First-principles data

At the r²SCAN+rVV10 level, the etch step (*O)3Si(OH) + HF(g) + HF(g) → (*O)3SiF + HF(g) + H2O(g) (HF replacing OH, with a second HF as the proton's relay) on amorphous SiO2 surface with an OH density of 4.1 nm⁻² (at a site where one Si atom starts bonded to O at 1.60, O at 1.63, O at 1.64, O at 1.64 Å, 1.45 nm² cell) (remark: one patch of a glass that a learned potential made; one site of one small amorphous model; the surface is metastable, as it has a lower form) shows a ZPVE correction to the activation barrier from the adsorbed state of -0.04 eV, a ZPE correction to the transition-state energy (vs. separated reactants) of 0.13 eV, a ZPE correction to the coadsorption energy of the two reactant molecules before reaction of 0.18 eV and a reaction ZPE change, ΔZPE_rxn (separated products minus separated reactants) of 0.02 eV. According to r²SCAN+rVV10, the reaction SiH2CH3* → SiH* + CH4(g) (elimination from an adsorbed fragment; the group's CH3 leaves with one of its own H atoms) at the two atoms of one dimer (Si-SiH2CH3 and Si-H) on otherwise H-saturated Si(001)(2×1) (2.36 nm² cell) has a ZPE correction to Ea of -0.07 eV and a difference in zero-point energy between the separated products and the reactant state (products minus reactant) of -0.03 eV. At the r²SCAN+rVV10 level, the reaction HfCl4 → HfCl3* + Cl* (dissociative adsorption) on tungsten (110) surface with half a monolayer of oxygen adsorbed in three-fold hollows in a (2×1) pattern (1.13 nm² cell) shows a difference in zero-point energy between the transition state and the adsorbed state of 0.00 eV, a ZPE correction to the transition state energy, referenced to the separated reactants of 0.02 eV, a zero-point energy correction to the adsorption energy before reaction of 0.03 eV and a ZPE(product) − ZPE(separated reactants) of 0.03 eV. According to r²SCAN+rVV10, the reaction NH3(g) → NH2* + H* (dissociative adsorption) at two neighbouring atoms of a step's edge (bare Si and bare Si) on 4H-polytype SiC, (000-1) surface with bilayer steps, remaining dangling bonds terminated by H (2.62 nm² cell) has a difference in zero-point energy between the transition state and the adsorbed state of -0.09 eV.